DFT results

1. CHCO* → CHC* + O* on W(110): harmonic transition-state theory on optB88-vdW//rev-vdW-DF2 (remark: the same calculation in rev-vdW-DF2 missed its lab check on barriers) log10 of the forward rate constant in s⁻¹ (200 °C) 5.2, log10 of the forward rate constant in s⁻¹ (300 °C) 6.6, log10 of the forward rate constant in s⁻¹ (400 °C) 7.5, log10 of the backward rate constant in s⁻¹ (300 °C, per site at unit coverages) -11.4
2. step with initial state cyclo[C(CH(CH3)2)CHCHC(CH3)(O)CHCH]* and final state cyclo[C(CH(CH3)2)CHCC(CH3)(O)CHCH]* + H* on Ru (10-15): harmonic transition-state theory on rev-vdW-DF2 (remark: this method missed its lab check on barriers) log10 of the forward rate constant in s⁻¹ (200 °C) 7.3, log10 of the forward rate constant in s⁻¹ (300 °C) 8.2, log10 of the forward rate constant in s⁻¹ (400 °C) 8.8, log10 of the backward rate constant in s⁻¹ (300 °C, per site at unit coverages) 6.3
3. reaction H2* → 2 H* on Si-terminated tetragonal MoSi2(112) precovered with 14.5 O per nm², 1.24 nm² cell: harmonic transition-state theory on RPBE//rev-vdW-DF2 (remark: the surface itself rearranges; the layer has a lower arrangement that the search missed; may include a further rebuilding of the surface) log10 of the forward rate constant in s⁻¹ (200 °C) -3.0, log10 of the forward rate constant in s⁻¹ (300 °C) -0.6, log10 of the forward rate constant in s⁻¹ (400 °C) 1.1, log10 of the backward rate constant in s⁻¹ (300 °C, per site at unit coverages) -5.9
4. Langmuir–Hinshelwood reaction between Al(CH3CH(CH2)CH3)3* and TiF4* giving Al(CH3CH(CH2)CH3)3F* and TiF3* on an Al-terminated γ-TiAl(110) slab: harmonic transition-state theory on RPBE//rev-vdW-DF2 (remark: a lower path, on which other bonds change too, may exist; a much lower path may exist; further bonds break past the saddle) log10 of the forward rate constant in s⁻¹ (200 °C, per site at unit coverages) -8.1, log10 of the forward rate constant in s⁻¹ (300 °C, per site at unit coverages) -4.2, log10 of the forward rate constant in s⁻¹ (400 °C, per site at unit coverages) -1.4
5. the reaction Al(CH3)Cl* → AlCl* + CH3* on Al/Sc-terminated Al3Sc(111): harmonic transition-state theory on r²SCAN+rVV10//rev-vdW-DF2 (remark: the same calculation in rev-vdW-DF2 missed its lab check on barriers) log10 of the forward rate constant in s⁻¹ (200 °C) 0.2, log10 of the forward rate constant in s⁻¹ (300 °C) 2.3, log10 of the forward rate constant in s⁻¹ (400 °C) 3.7, log10 of the backward rate constant in s⁻¹ (300 °C, per site at unit coverages) 5.1
6. CH2C(CH2)OH* → CH2C(CH2)O* + H* on Cu(111): harmonic transition-state theory on rev-vdW-DF2 (remark: this method missed its lab check on barriers) log10 of the forward rate constant in s⁻¹ (200 °C) 5.2, log10 of the forward rate constant in s⁻¹ (300 °C) 6.5, log10 of the forward rate constant in s⁻¹ (400 °C) 7.4, log10 of the backward rate constant in s⁻¹ (300 °C, per site at unit coverages) 6.5
7. bond cleavage in MoOCl2* yielding MoCl2* and O* on the Mo/N-terminated (001) facet of β-phase Mo2N: harmonic transition-state theory on r²SCAN+rVV10//rev-vdW-DF2 (remark: the same calculation in rev-vdW-DF2 missed its lab check on barriers) log10 of the forward rate constant in s⁻¹ (200 °C) 1.7, log10 of the forward rate constant in s⁻¹ (300 °C) 3.7, log10 of the forward rate constant in s⁻¹ (400 °C) 5.1, log10 of the backward rate constant in s⁻¹ (300 °C, per site at unit coverages) 7.6
8. BHF* → BH* + F* on Mo(111): harmonic transition-state theory on optB88-vdW//rev-vdW-DF2 (remark: the same calculation in rev-vdW-DF2 missed its lab check on barriers) log10 of the forward rate constant in s⁻¹ (200 °C) 9.5, log10 of the forward rate constant in s⁻¹ (300 °C) 10.1, log10 of the forward rate constant in s⁻¹ (400 °C) 10.5, log10 of the backward rate constant in s⁻¹ (300 °C, per site at unit coverages) 5.3